First-principles data

bare (110) face of tungsten, reaction HfCp(OMe)3 → C8H13HfO3* + H* (by C-H scission; HfCp(OMe)3 = (cyclopentadienyl)trimethoxohafnium) at a full inhibitor layer of acetylacetone (enol) (bound by Hacac → C5H7O2* + ½ H2; 2.7 per nm²), less one molecule per cell,, simulation cell cross-section 1.48 nm²
functional: optB88-vdW//r2SCAN+rVV10
remark: not checked against measurements; from a constrained structure, not a true saddle
transition-state energy (relative to the separated reactants): -0.66 eV
activation barrier (from the adsorbed state): 1.22 eV
shift of the transition-state energy by the inhibitor (inhibited less uninhibited surface, each at its best site): 1.78 eV

third transition state in the aqueous oxidation of the Si-Si bond of Si(SiH3)2F-SiH3 (a cluster model of silicon) by HO2⁻, 3 further explicit waters, etchant at 1 mol/L, multistep oxidation; at this point: Si-O forms and Si-O breaks
functional: B3LYP-D4/C-PCM
Si-Si distance (bond to the leaving group): 2.334 Å
magnitude of the imaginary frequency: 34 cm-1
Si-O distance (forming bond): 2.776 Å
angle between the forming bond and the bond to the leaving group: 46 degrees

Ge4Se3S (P-1), La on Ge's site, an ordered alloy, on the 2i site with 1 S + 2 Se neighbours at a mean 2.53 Å
functional: r2SCAN+rVV10
distance from the La atom to its nearest neighbour, S (charge +1): 2.94 Å
displacement of the La atom from the lattice site (charge +1): 0.66 Å

amorphous In-Ga-Zn oxide (In:Ga:Zn = 1:1:4), Zn atom (bonded to 4 O; 3.87 Å from the defect) at interstitial H (charge -1; as a hydroxyl; nearest metals Zn at 2.2 Å, Zn at 2.7 Å, In at 2.7 Å, Zn at 2.7 Å and Zn at 2.8 Å)
functional: r²SCAN
remark: not checked against measurements; a learned potential made the glass; it may ionize in a larger cell; metals trap two of the electrons, and in HSE06 such forms are almost never as stable as charge +1; without the cell's charged background, about 0.2 eV higher per unit of positive charge; with the core hole its sign may differ
initial-state Zn 1s binding-energy shift (relative to its element's mean in the defect-free film): -0.04 eV
initial-state Zn 1s binding-energy shift (relative to the same atom without the defect): 0.03 eV

3C-GaP, Cl interstitial
functional: r2SCAN with HSE06 band edges
remark: a lower state may be missing
transition level above valence band (+1/-1): 1.62 eV
transition level below conduction band (+1/-1): 0.64 eV

180° polarization domain wall on (31-40) in wurtzite-structure ZnO, IDB* with kinks 3.5 u.c. apart, migration step = shift of the existing kinks, -1% biaxial strain ⊥ c
functional: r2SCAN+rVV10
mean bond length of Zn (inside a domain): 1.960 Å
mean bond length of Zn (at the wall): 1.958 Å
mean bond length of Zn (at the moving wall's transition state): 1.956 Å

the reaction Cu(cyclo[CCH2CH2CHCHCH2CH2CH])* → Cu* + cyclo[CCH2CH2CHCHCH2CH2CH]* on Al-terminated θ-CuAl2(001)
functional: RPBE//rev-vdW-DF2
remark: the surface itself rearranges; the saddle has no imaginary mode on a rigid slab
activation barrier from the adsorbed reactant: 0.34 eV

the aqueous conversion of [BF2(OH)(H2O)] (tetrahedral, singlet) to [BF2(OH)] (trigonal planar, singlet), balanced by liquid water
functional: ωB97M-V/SMD//B3LYP-D4 with no outer waters
remark: not checked against measurements
standard Gibbs energy change at 25 °C: 6.5 kJ/mol

porous organosilicate glass (SiCOH) with a CH3:Si ratio of 2:3 (Si$_{27}$C$_{18}$O$_{45}$H$_{54}$ model), one N2 molecule, at the transition state in the bottleneck of one simulation cell, centered 2.7 Å from the nearest atom of the unperturbed glass, shortest contact N···H 2.87 Å
functional: r2SCAN+rVV10
remark: the glass is a bond-switching model; the top is approximate, as no saddle converged
harmonic wavenumber of the guest with the glass held still (highest mode): 2500 cm-1
harmonic wavenumber of the guest with the glass held still (2nd highest mode): 90 cm-1
harmonic wavenumber of the guest with the glass held still (3rd highest mode): 70 cm-1
harmonic wavenumber of the guest with the glass held still (4th highest mode): 60 cm-1
harmonic wavenumber of the guest with the glass held still (5th highest mode): 60 cm-1

gas-phase dissociative electron attachment e⁻ + AlH(OiPr) → AlH + OiPr⁻
functional: CCSD(T)//ωB97X-D3(BJ)
remark: not checked against measurements
thermochemical threshold energy at 0 K: 1.70 eV

amorphous In-Zn oxide (In:Zn = 5:1), In atom (neighbours O at 2.01, 2.04, 2.09 and 2.10 Å; nearest metal In at 3.16 Å; 2.5 Å from the defect) at interstitial H (charge +1; as a hydroxyl; nearest metals In at 2.5 Å, In at 2.7 Å, In at 2.8 Å, In at 2.8 Å and In at 2.9 Å)
functional: HSE06 ΔSCF on r2SCAN geometries
remark: not checked against measurements; a learned potential made the glass; without the cell's charged background, about 0.2 eV higher per unit of positive charge
core-level In 3d binding-energy shift (relative to its element's mean in the defect-free film): 0.24 eV

InGaZnO4 (R3m) with Hf on 6.25% of the Zn sites (7.7×10²⁰ cm⁻³), crystal with Ga and Zn in separate layers, periodic array of neutral dopants, at the undoped r2SCAN lattice, no spin-orbit coupling
functional: LAK on r2SCAN geometries
remark: not checked against measurements
Fermi level above the conduction band edge (undoped host with as many electrons in jellium): 1.390 eV

gas-phase CF$_2$ClI fragmenting into CF$_2$Cl and atomic iodine
functional: ωB97M-V//ωB97X-D3(BJ)
remark: not checked against measurements
bond dissociation energy at 0 K: 2.04 eV

H$_2$O on an initially clean (110) surface of RuAl, adsorbed without dissociation, 1.00/nm²
functional: r2SCAN+rVV10
deformation energy of the surface: 0.04 eV
deformation energy of the adsorbate: 0.01 eV
interaction energy of the deformed adsorbate and surface: -0.71 eV
nonlocal dispersion term of the adsorption energy: -0.12 eV
zero-point energy change on adsorption: 0.08 eV
highest harmonic wavenumber of the adsorbate: 3827 cm-1

the gas-phase dissociation GaMe2(O2CH) → GaMe2 + O2CH
functional: r2SCAN-D4//ωB97X-D3(BJ)
remark: not checked against measurements
bond dissociation energy at 0 K: 4.78 eV

layer of Si adatoms on the (0001) surface of Co, cell cross-section 0.85 nm^2
functional: rev-vdW-DF2
remark: not checked against measurements; lies above a mixture of thinner and denser layers in rev-vdW-DF2
mean formation energy per adsorbate (4.7 per nm², against SiH4(g) and H2(g)): -0.79 eV
mean formation energy per adsorbate (7.1 per nm², against SiH4(g) and H2(g)): -0.84 eV
mean formation energy per adsorbate (9.4 per nm², against SiH4(g) and H2(g)): -0.86 eV

the reaction Ti(NH3)F4* → TiF4* + NH3* on N/Ti-terminated TiN(100)
functional: harmonic transition-state theory on r2SCAN+rVV10//rev-vdW-DF2
remark: the same calculation in rev-vdW-DF2 missed its lab check on barriers; a lower minimum than the products' lies just after the saddle
log10 of the backward rate constant in s⁻¹ (300 °C, per site at unit coverages): 4.2

SF$_5$ + F⁺ + 2e⁻ channel in the electron ionization of gas-phase SF$_6$
functional: CCSD(T)//ωB97X-D3(BJ)
remark: not checked against measurements
thermochemical threshold energy at 0 K: 21.80 eV

interstitial H in amorphous In-Ga-Zn oxide (In:Ga:Zn = 1:3:6), 154-atom sample no. 7
functional: r²SCAN
remark: a learned potential made the glass; the activation energy is too high, to judge by measurements
long-range migration barrier from the deepest site (charge +1): 1.12 eV

V_O + N near the interface of a-Al$_2$O$_3$ on a-In$_3$GaZn$_2$O$_8$, 0.4 Å from interface 1 on the amorphous Al$_2$O$_3$ side
functional: HSE
remark: one site in one model
net spin moment (charge state +2): 1 μB
length of the N atom's shortest bond, to O (charge state +2): 1.386 Å
intrinsic atomic orbital (IAO) charge of the N atom (charge state +2): -0.33 e
largest Hirshfeld spin of one atom, on N (charge state +2): 0.65 μB

elementary step HI* + Cl* ⟶ HCl* + I* on Cl-precovered Mo(110) at 8.9 Cl per nm², cell cross-section 1.12 nm^2
functional: r2SCAN+rVV10//rev-vdW-DF2
remark: the same calculation in rev-vdW-DF2 missed its lab check on clean surfaces' barriers; the layer rearranges into a higher form than its reference, and a lower one may exist
reverse activation barrier from the separately adsorbed products: 0.92 eV

sinoite (Si$_2$N$_2$O), N-site vacancy, μ$_{tot}$(q = +3) = 0 μB, μ$_{tot}$(q = +2) = 1 μB
functional: DD-r2SCAN
remark: the same atoms are lower as another defect; one charge is never the lowest (negative U)
mass-weighted displacement ΔQ between the charge states (+3/+2): 5.74 amu^½ Å
largest displacement of an atom between the charge states (+3/+2): 0.81 Å

polar orthorhombic (Pca21) ZrO2 with Sc on 6.25% of the cation sites and compensating vacancies on 1.56% of the O sites, (001) film at -1% biaxial strain, one quasi-random Zr30Sc2O63 cell, uniform polarization reversal with oxygen crossing the cation planes, through Pbcm
functional: GGA-PBEsol
remark: not checked against measurements
switching barrier: 133.8 meV per formula unit
energy of the reversed state relative to the start, with the dopants left in place: 1.4 meV per formula unit
spontaneous polarization (half the charge switched along c): 65.6 μC/cm²

4H-SiC(0001), with one H on each top Si atom, reaction Si-H* + Hf(NMe2)4 → Si-Hf(NMe2)3* + HNMe2 (ligand exchange on a hydrogen-ended surface), periodic surface cell, 0.98 nm²
functional: rev-vdW-DF2//r2SCAN+rVV10
remark: not checked against measurements; on the hexagonally stacked one of this polytype's two terraces
adsorption energy before reaction (negative if bound): -0.56 eV
reaction energy (from the separated reactants to the separated products): 0.35 eV